formula, space group, system, functional, remark, result
iron cobalt boride (FeCoB2), "P21/m, no. 11", -1.5% uniaxial strain parallel to [010], PBE, -, "density of states within about 0.2 eV of the Fermi level 0.649 states/eV per atom; spin polarisation near the Fermi level -64.91 %; largest spin moment on one atom 1.121 μB; energy relative to the unstrained cell 1.598 meV/atom; uniaxial stress, positive in tension -4.396 GPa"
TiTe, F-43m, -, SevenNet-0 (machine-learned potential), -, energy relative to the NiAs type structure 625.7 meV/atom
InGaSeTe, "P-3m1, no. 164", "(0001)-plane biaxial strain: +2%, cell clamped out of plane", r2SCAN+rVV10, -, "energy relative to the unstrained cell 6.123 meV/atom; mean in-plane stress, positive in tension 1.649 GPa"
MnFe2Ni3 intermetallic, "Pmmm, no. 47", -, PBEsol, -, lattice constant a 2.456 Å; lattice constant b 3.542 Å; lattice constant c 7.391 Å; density 8.849 g/cm³; mean distance to the nearest neighbour 2.451 Å; shortest distance from Ni to its first shell of neighbours 2.456 Å
scandium indium nitride (Sc4InN5), "C2/m, no. 12", +1% uniaxial strain parallel to [100], PBE, -, volume 12 Å³/atom
Li2AgHF2, "P-3m1, no. 164", -, PBEsol, -, lattice constant a 2.906 Å; lattice constant c 8.147 Å; density 4.481 g/cm³; mean distance to the nearest neighbour 2.081 Å; shortest distance from H to its first shell of neighbours 2.054 Å; longest distance from H to its first shell of neighbours 2.054 Å
W3O8, Cmmm, -, PBE, -, density of states within about 0.4 eV of the Fermi level 0.327 states/eV per atom
CaMnSn intermetallic, "P4/nmm, no. 129", -, WC, not the ground state, net magnetic moment 1.2 μB/atom